Computed values

methylated amorphous SiO2 (a model of SiOCH), with 2.8 Si-CH3 and 1.4 OH per nm², tricarbonyl(trimethylenemethane)ruthenium adsorbed on a full inhibitor layer of (dimethylamino)trimethylsilane (bound by SiMe3(NMe2) + H* → SiC3H9* + C2H7N; 0.7 per nm²), 1.45 nm² cell by transition-state theory on optB88-vdW//r²SCAN+rVV10 (remark: not checked against measurements; one patch of a glass that a learned potential made; the slab may have a lower form; with estimated vibrations) => base-10 logarithm of the rate constant for desorption of the intact molecule in s⁻¹ at 150 °C 10.1, base-10 logarithm of the rate constant for desorption of the intact molecule in s⁻¹ at 250 °C 11.5, base-10 logarithm of the rate constant for desorption of the intact molecule in s⁻¹ at 350 °C 12.5
clean (110) facet of W, bis(cyclopentadienyl)dihydridomolybdenum adsorbed on a full inhibitor layer of acetic acid (bound by AcOH → C2H3O2* + ½ H2; 7.4 per nm²), 1.48 nm² supercell by transition-state theory on optB88-vdW//r²SCAN+rVV10 (remark: not checked against measurements; with estimated vibrations) => base-10 logarithm of the rate constant for desorption of the intact molecule in s⁻¹ at 150 °C 11.1, base-10 logarithm of the rate constant for desorption of the intact molecule in s⁻¹ at 250 °C 12.3, base-10 logarithm of the rate constant for desorption of the intact molecule in s⁻¹ at 350 °C 13.0